Calculated properties

1. LiMgP (space group P6$_3$mc, No. 186): PET-OMat-S (machine-learned potential) volume per atom 18.2 Å³ per atom